formula	space group	case	method	remark	result
NbCoP	Pnma	-	mBEEF	-	DOS near EF (about ±0.4 eV) 0.679 states/eV per atom
GdNi3PdIn	R3m	-	r²SCAN	-	magnetic moment 1.1 μ_B/atom
GeBiTe3	P-31m	-	rVV10	-	single-crystal elastic constant C44 12.33 GPa; VRH Poisson's ratio 0.289
CrAlF6	R-3	Hg substituting for Al, 1 in 4	PBEsol+DMFT	-	largest local d moment surviving at long times in the paramagnet 2.942 Bohr magnetons; max. d-shell μ_inst 3.027 Bohr magnetons
CoPtCu2	I4/mmm	(100) surface, 5.5 Å film	GGA-PBEsol	-	DOS near EF (about ±0.2 eV) 1.278 states/eV per atom; spin polarization near EF -73.32 %; largest on-site spin moment 1.828 Bohr magnetons
Mn2GeBr6	C2/m	two-dimensional crystal, 2 layers	r²SCAN+rVV10	-	magnetic moment 1.1 μ_B/atom
RuSn8	P-62m	-	rev-vdW-DF2	-	mean atomic volume 27 Å3/atom
Ti3TaC2N2	R-3m	neutral H interstitial, 32-atom cell, from the pure elements	r²SCAN	-	E_f 1.8 eV
ZrAu2	-	(110)-oriented film, about 10 Å thick	r²SCAN	-	vacuum work function 4.4 eV
CsYCdBr6	P312	(11-20) face, 7.2 Å film	HSE	-	calculated band gap 4.6 eV
ScNi2Cu4	I4/mmm	(101) face, 3.7 Å film	r²SCAN	-	vacuum work function 4.7 eV
BaSr3Cu2	C2/m	(110) surface, 8.3 Å film	vdW-DF2	-	vacuum work function 2.9 eV
Nb4B2SnS	P-6m2	-	HISS	doubtful: the average over energy may be far from the value at the Fermi level itself, and can even change the other way	DOS near EF (about ±0.4 eV) 0.294 states/eV per atom
La2Pt2SbP	P3m1	neutral P antisite on the Pt site (next to 3 Sb), 24-atom cell	optB88-vdW	-	DOS near EF (about ±0.4 eV) 0.462 states/eV per atom
YRhAl5	P4/mmm	neutral He in an interstitial position, 56-atom cell, from the pure elements	GGA-PBEsol	-	E_f 1.2 eV
Ti2SiAs3	P-4m2	neutral As vacancy (8-fold site), 48-atom cell	r²SCAN	-	average displacement of first-nearest-neighbor atoms away from the defect site -0.077 Å; maximum host-atom displacement Δr_max 0.191 Å
Cu4Zn5	I4/mmm	Hg substituting for Zn (next to 6 Cu and 6 Zn), 1 in 15	SOGGA	doubtful: it includes the strain energy of another functional's geometry	substitutional energy 0.6 eV
Ti2HfMoC4	C2/m	(010) surface, 6.2 Å film	r²SCAN	-	calculated band gap 0.0 eV
Zn4SSeTe2	I-4	neutral Te antisite on the S site, 32-atom cell	r²SCAN	-	average displacement of first-nearest-neighbor atoms away from the defect site 0.216 Å; maximum host-atom displacement Δr_max 0.218 Å
Pd2SnSe3	P-3	-	GAM	-	DOS near EF (about ±0.4 eV) 0.511 states/eV per atom
HfPdSb	P-62m	-	PBEsol+DMFT	-	largest local d moment surviving at long times in the paramagnet 0.022 Bohr magnetons; max. d-shell μ_inst 0.706 Bohr magnetons; ratio of the quasiparticle effective mass to the band mass 1.006
Au8AgZn6	R-3	-	PET-OMat-S (machine-learned potential)	without LO-TO splitting	ω_max(Γ) 190 cm^-1
IrCo5	Cm	(010) face, 7.6 Å film	HSE	-	magnetic moment 1.8 μ_B/atom
AuCrTe2	R-3m	(11-20) surface, 9.9 Å film	DFT-LDA	-	DOS near EF (about ±0.2 eV) 0.276 states/eV per atom; spin polarization near EF 69.04 %; largest on-site spin moment 3.486 Bohr magnetons